First-principles data

wurtzite CdSe in P63mc, Cl on Se's site
functional: DD-RSH-CAM
remark: this method missed its lab check
highest stable charge: 1 e
lowest stable charge: 0.00 e

Sn-doped stepped Rh(211) (one dopant atom on the Rh site 0.7 Å below the surface)
functional: r²SCAN+rVV10 on rescaled rev-vdW-DF2 geometries
remark: the same calculation in rev-vdW-DF2 missed its lab check on pure metals; the slab may have a lower magnetic state
substitution energy (Sn taken from solid α-Sn, Rh returned to solid Rh): -2.18 eV
segregation energy (from the like site 4.5 Å deep, negative if this site is favored): -1.70 eV

initially bare bixbyite Y2O3(111), after adsorbing 6.2 HCl per nm², removal of one surface atom as H2O(g), 1.94 nm² cell
functional: RPBE//r²SCAN+rVV10
remark: not checked against measurements; a rebuilt layer, which a real surface needn't reach; an upper bound
removal energy (at the easiest site found, with any ligands taken from the surface): 0.38 eV

gas-phase dissociation EtPO3H2 → CH3CHP(O)(OH)2 + H, parent molecule: ethylphosphonic acid
functional: B2GP-PLYP-D3(BJ)//ωB97X-D3(BJ)
remark: not checked against measurements
bond dissociation energy at 0 K: 4.13 eV

alpha-alumina, oxygen divacancy, charge +1, spin 1/2, about Ci symmetry, nucleus: Al with 4 O at 1.85 to 1.97 Å, 3.27 Å from the atom with the most spin, mean of 2 alike
functional: r²SCAN on HSE06 geometries
quadrupole coupling eQVzz/h of ²⁷Al: 8.39 MHz
net spin on the atom (in its Voronoi cell): 0.086 electrons

a-InGaZnO (In:Ga:Zn = 2:2:1), O atom (bonded to 1 In, 2 Ga and 1 Zn at 1.88 to 2.29 Å), defect-free, quenched sample 7
functional: HSE06 on r²SCAN geometries
remark: such values missed their lab check; a learned potential made the glass
quadrupole coupling C_Q of ¹⁷O: -2.97 MHz

NH$_{3}$(ads) → NH$_{2}$(ads) + H(ads) on Si-terminated RhSi(011) (MnP type, axes b < a < c)
functional: rev-vdW-DF2
N-H distance in the transition state (breaking bond): 1.46 Å
magnitude of the transition state's imaginary frequency (rigid slab): 1128 cm-1
net Bader charge on the adsorbate in the transition state: -0.38 e
zero-point correction to the forward barrier: -0.22 eV

tantalum disilicide in No. 180, Ta randomly substituted for Si, 3.2 per 100 lattice sites, or 5% of the Si sites
functional: PBEsol
density: 9.58 g/cm³
volume change from the perfect crystal with as many sites (uncertain by 0.5 points or more): 1.5 %

scission of surface-bound SiH$_{3}$SiH$_{2}$ into surface-bound SiH$_{3}$ and SiH$_{2}$ on Cu(111)
functional: r²SCAN+rVV10//rev-vdW-DF2
remark: not checked against measurements
reaction energy (each species adsorbed separately): 0.02 eV

gaseous (CF3)2CHOH⁺, doublet, cation of: hexafluoroisopropanol
functional: ωB97X-D3(BJ)
C-O bond length: 1.297 Å
O-H bond length: 0.980 Å
C-H bond length: 1.093 Å
shortest C-C bond length: 1.549 Å
longest C-C bond length: 2.040 Å
shortest C-F bond length: 1.283 Å

a-InGaZnO (In:Ga:Zn = 1:3:2), Zn atom (bonded to 4 O; 3.85 Å from the defect) at an O vacancy (charge +2; the missing O was bonded to 1 In, 1 Ga and 1 Zn; nearest metals Zn at 2.4 Å, In at 2.5 Å, Ga at 2.8 Å, Zn at 3.1 Å and Zn at 3.3 Å)
functional: r²SCAN
remark: such values missed their lab check; a learned potential made the glass; the sign means little, as η is near 1
quadrupole coupling C_Q of ⁶⁷Zn: -23.3 MHz
field-gradient asymmetry η: 0.90

Ru(0001), with a full layer of H in fcc hollows, C atom (in C4HF6; bonded to F and 2 C) of reacted hexafluorobutadiene (turned into C4HF6 (with H from the slab, on Ru)), coverage 0.99 per nm²
functional: RPBE ΔSCF on r²SCAN+rVV10 geometries
remark: not checked against measurements; other products may be lower
core-level C 1s binding-energy shift (relative to C bonded to 2 C and F in gaseous C4F6, after adding the adsorbate-free surface's work function): -2.48 eV

N vacancy near the interface of a Si$_{3}$N$_{4}$ layer on the polar faces of GaN, 1.4 Å into the amorphous Si3N4 from interface 2, the N face, (000-1), of GaN against Si3N4, at a site bonded to 3 Si
functional: TASK
remark: one site in one model; a metastable level in HSE06; the same calculation in HSE06 missed its lab check
transition level above valence band of GaN (+1/0): 2.94 eV

non-crystalline SiO$_{2}$ with 4.1 surface OH groups per square nanometer, reaction O-H* + Ru(EtCp)2 → O-Ru(EtCp)* + EtCpH (Ru(EtCp)2 = bis(ethylcyclopentadienyl)ruthenium) at a full inhibitor layer of (diethylamino)trimethylsilane (bound by SiMe3(NEt2) + H* → SiC3H9* + C4H11N; 2.8 per nm²), 1.45 nm² cell, gas at 10 Pa
functional: transition-state theory on r²SCAN+rVV10
remark: not checked against measurements; from a constrained structure, not a true saddle; one patch of a glass that a learned potential made; the slab has a lower form; with estimated vibrations
log10 of the prefactor of the reaction from the adsorbed state in s⁻¹ (250 °C): 11.1
log10 of the rate constant of the reaction from the adsorbed state in s⁻¹ (250 °C): -42.2

indium phosphide in No. 216, in uniaxial strain normal to (110), lateral lattice held
functional: r²SCAN
true tensile stress (at 18% tensile strain): 12.8 GPa
true tensile stress (at 21% tensile strain): 13.4 GPa
true tensile stress (at 24% tensile strain): 13.6 GPa
true tensile stress (at 27% tensile strain): 13.5 GPa
true tensile stress (at 30% tensile strain): 13.2 GPa

ionizing electron–W(CO)$_{4}$(NH$_{3}$) collision producing W(CO)$_{3}$(NH$_{3}$) + CO⁺ + 2e in the gas phase
functional: r²SCAN-D4//ωB97X-D3(BJ)
remark: not checked against measurements
thermochemical threshold energy at 0 K: 15.89 eV

gas-phase ion-pair formation e⁻ + CuCp(PH3) → CuCp⁻ + PH3⁺ + e⁻
functional: ωB97M-V//ωB97X-D3(BJ)
remark: not checked against measurements; a structure keeps a stray imaginary mode
thermochemical threshold energy at 0 K: 10.78 eV

the gas-phase dissociative ionization e⁻ + SnF4(NCMe) → SnF3(NCMe)⁺ + F + 2 e⁻, NCMe: acetonitrile
functional: B2GP-PLYP-D3(BJ)//ωB97X-D3(BJ)
remark: not checked against measurements
thermochemical threshold energy at 0 K: 12.11 eV

Mo_n cluster (n = 2) adsorbed on a 1T-phase SnS$_{2}$ monolayer, lowest form found, unreacted with the surface
functional: r²SCAN+rVV10
remark: this method missed its lab check; rests on an intact structure that is metastable against reacting with the surface; the flat form isn't level
binding energy per atom against isolated adatoms (positive if bound): -0.54 eV
energy to detach one atom as an isolated adatom: -1.08 eV
energy per atom relative to the bulk metal: 2.75 eV
binding energy per atom against free atoms (positive if bound): 3.23 eV

polar Pca2₁ ZrO$_{2}$ containing Y on 6.25% of cation sites together with compensating O-site vacancies on 1.56% of O sites, (111) film at -2% biaxial strain, one quasi-random Zr30Y2O63 cell
functional: r²SCAN+rVV10
volume per cation site: 33.54 Å³
mean polar displacement of the anions from their fluorite sites: 0.278 Å
mean in-plane stress (positive if tensile): -7.6 GPa

dissociation of adsorbed CH$_{3}$CHCH$_{2}$ into adsorbed CH$_{3}$CHCH and H on Mo(111)
functional: optB88-vdW//rev-vdW-DF2
remark: not checked against measurements
reaction energy (each species adsorbed separately): -0.11 eV

nickel monosilicide in No. 62, Ni interstitial, in an open site, not as a dumbbell, lowest such form found
functional: r²SCAN
relaxation volume (96-site supercell): 12.6 Å³
Bader charge of the interstitial Ni atom: -1.22 e

Cu(iPr-amd) adsorbed on Al-terminated θ-CuAl2(001) precovered with 21.9 Cu per nm², 1.83 nm² cell, iPr-amd: N,N'-diisopropylacetamidinate
functional: r²SCAN+rVV10//rev-vdW-DF2
remark: the same calculation in rev-vdW-DF2 missed its lab check on clean surfaces; the surface itself rearranges; the layer rearranges into a lower form than its reference; the layer is metastable
adsorption energy (negative if bound): -5.24 eV
change in adsorption energy from the clean surface (positive if weaker): -0.56 eV

amorphous In-Ga-Zn oxide (In:Ga:Zn = 1:1:4), Zn atom (bonded to 4 O; 3.89 Å from the defect) at interstitial H (charge +1; as a hydroxyl; nearest metals Zn at 2.3 Å, Zn at 2.4 Å, Zn at 2.4 Å, In at 2.5 Å and Zn at 2.6 Å)
functional: HSE06 on r²SCAN geometries
remark: such values missed their lab check; a learned potential made the glass; includes a lasting rearrangement of the glass
quadrupole coupling C_Q of ⁶⁷Zn: -21.9 MHz

CH$_{3}$C(CH$_{3}$)N adsorbed on the Co(0001) surface
functional: optB88-vdW//rev-vdW-DF2
remark: the same calculation in rev-vdW-DF2 missed its lab check
formation energy (against CH4(g), NH3(g) and H2(g)): 1.65 eV

splitting of CH$_{3}$N(C)CH$_{2}$CH$_{2}$N(CH)CH$_{3}$* into CH$_{3}$N(C)CH$_{2}$CH$_{2}$NCH$_{3}$* + CH* on the mixed aluminum/nickel-terminated NiAl(110) surface
functional: rev-vdW-DF2
N-C distance in the transition state (breaking bond): 2.14 Å
magnitude of the transition state's imaginary frequency (rigid slab): 204 cm-1
net Bader charge on the adsorbate in the transition state: -2.02 e
zero-point correction to the forward barrier: -0.09 eV

cubic boron arsenide, Al interstitial, charge +1, no free-carrier scattering
functional: PBEsol (partly with r²SCAN force constants) + T-matrix and Boltzmann transport
remark: the same calculation in r2SCAN missed its lab check on dopants that give free carriers; rough, as its electronic state depends on the k-points; the force constants are rough
threshold defect concentration (lowering the lattice thermal conductivity at 300 K by 10%): 3.5e+17 cm⁻³
threshold defect concentration (lowering the lattice thermal conductivity at 300 K by 50%): 3.9e+18 cm⁻³

a-InGaZnO (In:Ga:Zn = 2:1:2), In atom (bonded to 7 O; 3.54 Å from the defect) at interstitial H (charge -1; as H on metal; nearest metals Ga at 1.7 Å, In at 1.9 Å, In at 3.0 Å, Ga at 3.0 Å and In at 3.2 Å)
functional: HSE06 on r²SCAN geometries
remark: such values missed their lab check, which had only other elements; a learned potential made the glass; usually not the lowest form at this charge
quadrupole coupling C_Q of ¹¹⁵In: -147 MHz

H-free a-SiO_xC_y with 9 at.% C (cell composition Si$_{42}$C$_{10}$O$_{64}$), reaction Si-O + H2 → Si-H + H-O of one molecule with one Si-O bond, mean over 3 typical bonds
functional: rev-vdW-DF2 on r²SCAN+rVV10 geometries
remark: barely checked against measurements; the glass is a bond-switching model; probably about 0.2 eV too low, to judge by coupled cluster on molecules; at some sites the attacked bond doesn't fully break
transition-state energy (relative to the free gas and the empty glass): 2.45 eV
activation barrier (from the molecule's lowest state beside the bond): 2.33 eV

rocksalt zirconium nitride in No. 225, Cl substituting for N
functional: r²SCAN
remark: not checked against measurements
relaxation volume: 11.8 Å³
slope of the formation energy with tensile biaxial strain in the (001) plane: -305 meV/%
slope of the formation energy with tensile strain under uniaxial stress along [100]: -126 meV/%

an isolated pair of neutral K and Sr atoms, lowest electronic state found, spin-unrestricted
functional: scalar-relativistic r²SCAN
expectation value of S² (0.25 Å apart): 0.77
expectation value of S² (0.3 Å apart): 0.79
expectation value of S² (0.35 Å apart): 0.82
expectation value of S² (0.4 Å apart): 0.75
expectation value of S² (0.45 Å apart): 0.75
expectation value of S² (0.5 Å apart): 0.75

gas-phase dissociation IrCp(CO)(PMe3) → IrCp(PMe3) + CO
functional: PBE0-D3(BJ)//ωB97X-D3(BJ)
remark: not checked against measurements
bond dissociation energy at 0 K: 3.31 eV